First-principles data

orthorhombic SiGe (Pmna, no. 53), under +3% shear between [100] and [010] / DFT-PBE / ΔE vs. the undeformed cell: 2.578 meV atom⁻¹ / shear stress τ: 1.242 GPa
hexagonal FeCo (P6̄m2, no. 187), under +6.75% shear between [0001] and [112̄0] / PET-OMat-S (machine-learned potential) (remark: not the ground state) / ΔE vs. the undeformed cell: 15.71 meV atom⁻¹ / shear stress τ: 6.150 GPa
tetragonal Ti₂PbSrO₆ (P4/mmm, no. 123), uniaxially strained by -3% along [001], zero transverse strain / PET-MAD-S 1.6 (machine-learned potential) / ΔE vs. the undeformed cell: 12.10 meV atom⁻¹ / longitudinal stress in uniaxial tension (+) or compression (−): -11.34 GPa
BeGa2O4 (P21/m), +2.4% biaxial strain in the (001) plane / PET-OMat-S+D3(BJ) (machine-learned potential) / ΔE vs. the undeformed cell: 8.133 meV atom⁻¹ / mean biaxial stress (tension positive): 4.670 GPa
In2GaAlN4 (P21), +3% shear strain between [100] and [010] / DFT-PBEsol / ΔE vs. the undeformed cell: 2.479 meV atom⁻¹ / shear stress τ: 2.035 GPa
monoclinic BaPI (Cc, no. 9), +2.4% (010) biaxial strain / PW91 / ΔE vs. the undeformed cell: 5.674 meV atom⁻¹ / mean biaxial stress (tension positive): 1.007 GPa
montroydite (mercuric oxide) (Pnma, no. 62), under +2.25% shear between [001] and [100] / MACE-MPA-0+D3(BJ) (machine-learned potential) / ΔE vs. the undeformed cell: 0.221 meV atom⁻¹ / shear stress τ: 0.187 GPa
rock-salt titanium nitride, +1.5% biaxial strain parallel to (110), zero out-of-plane strain / MEAM (force field) / ΔE vs. the undeformed cell: 9.916 meV atom⁻¹ / mean biaxial stress (tension positive): 10.69 GPa
tetragonal GeSi₅N₈ (I4̄, no. 82), +1.6% biaxial strain parallel to (001), zero out-of-plane strain / DFT-PBEsol / ΔE vs. the undeformed cell: 8.333 meV atom⁻¹ / mean biaxial stress (tension positive): 8.455 GPa
monoclinic TiZrMg₄O₈ (C2/m, no. 12), uniaxially strained by +1.5% along [001] / rigid-ion Morse (force field) / ΔE vs. the undeformed cell: 1.914 meV atom⁻¹ / longitudinal stress in uniaxial tension (+) or compression (−): 3.510 GPa
K3NbO8 (I-42m), +2% biaxial strain in the (110) plane / PET-OMAD-S (machine-learned potential) / ΔE vs. the undeformed cell: 1.158 meV atom⁻¹ / mean biaxial stress (tension positive): 0.630 GPa
trigonal TiZr₃Hf₂N₆ (P3m1, no. 156), -3.6% (0001) biaxial strain / PET-OMAD-S (machine-learned potential) / ΔE vs. the undeformed cell: 37.57 meV atom⁻¹ / mean biaxial stress (tension positive): -16.02 GPa
orthorhombic TiZr₃O₈ (C222, no. 21), -0.75% (100) biaxial strain / MACE-MPA-0 (machine-learned potential) / ΔE vs. the undeformed cell: 0.918 meV atom⁻¹ / mean biaxial stress (tension positive): -1.387 GPa
monoclinic Ga₄TeSe₃ (P2/m, no. 10), +4.5% (001) biaxial strain / PET-MAD-S 1.6+D3(BJ) (machine-learned potential) / ΔE vs. the undeformed cell: 32.04 meV atom⁻¹ / mean biaxial stress (tension positive): 4.095 GPa
orthorhombic TiZrBa₂O₆ (Amm2, no. 38), -1.5% (001) biaxial strain / DFT-PBEsol / ΔE vs. the undeformed cell: 6.260 meV atom⁻¹ / mean biaxial stress (tension positive): -4.966 GPa
rutile titanium dioxide (P4₂/mnm, no. 136), uniaxially strained by +2.4% along [001], zero transverse strain / GFN1-xTB (tight binding) / ΔE vs. the undeformed cell: 4.902 meV atom⁻¹ / longitudinal stress in uniaxial tension (+) or compression (−): 6.782 GPa
tetragonal Ti₄Ca₂SrBaO₁₂ (I4/mmm, no. 139), +3% (001) biaxial strain / DFT-r2SCAN / ΔE vs. the undeformed cell: 23.92 meV atom⁻¹ / mean biaxial stress (tension positive): 10.13 GPa
tetragonal ZnMgO₂ (P4mm, no. 99), uniaxially strained by +0.75% along [001] / DFT-PBEsol / ΔE vs. the undeformed cell: 0.284 meV atom⁻¹ / longitudinal stress in uniaxial tension (+) or compression (−): 1.425 GPa
trigonal B₂NP (P3m1, no. 156), uniaxially strained by +1% along [11̄00] / DFT-r2SCAN / ΔE vs. the undeformed cell: 1.070 meV atom⁻¹ / longitudinal stress in uniaxial tension (+) or compression (−): 4.053 GPa
cubic AgZr₃ (Pm3̄m, no. 221), -1% (001) biaxial strain / EAM (force field) / ΔE vs. the undeformed cell: 1.048 meV atom⁻¹ / mean biaxial stress (tension positive): -0.802 GPa
rhombohedral Ga₅As₃Sb₂ (R3m, no. 160), +1.2% (112̄0) biaxial strain / PET-OMat-S (machine-learned potential) / ΔE vs. the undeformed cell: 2.691 meV atom⁻¹ / mean biaxial stress (tension positive): 1.330 GPa
orthorhombic zirconium titanate (ZrTiO₄) (P2₁2₁2, no. 18), -1.5% biaxial strain parallel to (010), zero out-of-plane strain / DFT-PBE / ΔE vs. the undeformed cell: 7.844 meV atom⁻¹ / mean biaxial stress (tension positive): -6.934 GPa
trigonal GeSi₄C₄Sn (P3m1, no. 156), +2% (101̄0) biaxial strain / DFT-r2SCAN (remark: doubtful) / ΔE vs. the undeformed cell: 11.61 meV atom⁻¹
orthorhombic vanadium monoselenide (VSe) (Cmcm, no. 63), under +1.5% shear between [010] and [001] / SevenNet-l3i5 (machine-learned potential) (remark: doubtful: it relaxed to a cell whose proportions differ from the given one's by over 8%) / ΔE vs. the undeformed cell: 0.793 meV atom⁻¹ / shear stress τ: 0.949 GPa